DFT results

crystal; symmetry; system; method; remark; result; lab value
VMoSe4; P-6m2; -; DFT (LDA); -; net spin moment 0.12 μB/atom; -
AgW3; Cmmm; at 4.5 GPa; DFT (PBEsol); -; "DOS within ~0.2 eV of EF 0.591 states/eV per atom; average band velocity magnitude at EF 5.574 10⁵ m/s"; -
Sn2CGe; Pm; at 6 GPa; PW91; -; V/N 18.8 Å³/atom; -
NbTaSb2; P1; ordered, space group Cm; DFT (PBEsol); -; total energy with respect to the Imm2-ordered phase 0.268 meV atom⁻¹; -
YOCl; -; sheet; DFT (PBE); -; E_vac − E_CBM 2.54 eV; -
Mg2Zn2STe3; Pmm2; -; HSE06@PBE; -; computed band gap 1.94 eV; -
AlS (aluminium monosulfide); -; 2D slab, keeping the GaS lattice; optB88-vdW; -; computed band gap 2.24 eV; -
ZnSe (zinc monoselenide); P4/nmm; -; hybrid DFT (HSE06); -; computed band gap 2.75 eV; ZnSe (F-43m): band gap = 2.8 eV (bulk)
HgCdSTe; R3m; +3% equibiaxial strain in (0001), other strain components zero; PET-OMAD-S (machine-learned potential); without LO-TO splitting; ω_max(Γ) 241 cm^-1; -
Cu3GdS3; R-3; -; PBE+U; -; net spin moment 1.00 μB/atom; -
HfCoPtSi2; Cmme; -; DFT (LDA); -; "DOS within ~0.2 eV of EF 0.609 states/eV per atom; DOS spin polarization near EF 9.41 %; largest local magnetic moment (spin contribution) 0.300 Bohr magnetons"; -
PdIrSi2; Pmm2; -; DFT (PBE); -; formation energy from the elements -0.51 eV/atom; -
SnTiBiNaO6; R3; -; SCAN; -; electron band mass 0.74 mₑ; -
3C-SiC; F-43m; +0.5% biaxial strain in the (001) plane; DFT (PBEsol); -; static dielectric constant 10.4; unstrained SiC (3C, F-43m): static permittivity = 9.7 (300 K)
Ti2PtPdSi4; Pm; -1.2% biaxial strain in the (100) plane; DFT (PBE); -; "DOS within ~0.2 eV of EF 0.415 states/eV per atom; E_strain 2.705 meV atom⁻¹; average of the two in-plane principal stresses (tension taken as positive) -1.895 GPa"; -
SnSiO4; Pmmm; at 5 GPa; DFT (r2SCAN); -; "lattice parameter along the a axis 2.936 angstrom; b 6.299 angstrom; cell length c 6.412 angstrom; ρ 5.903 g/cc; mean nearest-neighbour distance 1.861 angstrom; minimum distance from Si to its nearest neighbors 1.755 angstrom"; -
Sn2GeSe6; P-31m; (0001) plane strained biaxially by +1.2%; r2SCAN0; -; computed band gap 1.93 eV; -
GaInAsSb; Pmm2; -; PET-OMAD-S (machine-learned potential); -; "modulus of rigidity (Hill average) 24.55 GPa; isotropic Young's modulus in the Voigt–Reuss–Hill (VRH) scheme 63.27 GPa"; -
Zn3MgCa2O6; R3; (0001) plane strained biaxially by -3%; DFT (PBEsol); -; computed min. direct gap 1.702 eV; -
Ti2NbTa2C5; Imm2; -; DFT (PBE); -; V/N 10.8 Å³/atom; -
BAs (boron monoarsenide); P-6m2; -; GFN1-xTB (tight binding); -; "modulus of rigidity (Hill average) 36.67 GPa; isotropic Young's modulus in the Voigt–Reuss–Hill (VRH) scheme 94.22 GPa; stiffness matrix element C11 397.1 GPa; stiffness matrix element C12 153.2 GPa; stiffness matrix element C13 -0.69 GPa"; "BAs (cubic, F-43m): Young's modulus = 388 GPa (single crystal); BAs (zincblende, F-43m): shear modulus = 128 GPa (single crystal, averaged)"
GeSiO4; P63; at 12 GPa; rigid-ion Morse (force field); -; V/N 14.7 Å³/atom; -
AlGa2PAs2; P3m1; -; DFT (LDA); -; computed band gap 1.05 eV; -
SnC; Fm-3m; -; DFT (r2SCAN); -; "DOS within ~0.2 eV of EF 0.385 states/eV per atom; average band velocity magnitude at EF 6.505 10⁵ m/s"; -
HfVSi4; Amm2; at 20 GPa; SevenNet-0 (machine-learned potential); -; V/N 13.2 Å³/atom; -
SnSTe; R3m; -; r2SCAN+D3(BJ); -; formation energy from the elements -0.06 eV/atom; -
Ti2NiHfSi4; P4/mmm; -; DFT (PBEsol); -; formation energy from the elements -0.50 eV/atom; -
WRuCN; P3m1; -; DFT (PBE); -; DOS within ~0.2 eV of EF 0.488 states/eV per atom; -
Ti4SiGe3; Cm; -; DFT (PBE); -; formation energy from the elements -0.44 eV/atom; -
TiZn; Pm-3m; keeping the ZnLi lattice; DFT (PBEsol); -; "mean nearest-neighbour distance 2.625 angstrom; ⟨dNN⟩ (Ti site, 8-fold coordination) 2.625 angstrom"; -
Cd2SeTe; P3m1; -; DFT (PBE); -; V/N 32.7 Å³/atom; -
Mg2PBr; P3m1; (0001) plane strained biaxially by -2.4%; SevenNet-l3i5 (machine-learned potential); without LO-TO splitting; ω_max(Γ) 312 cm^-1; -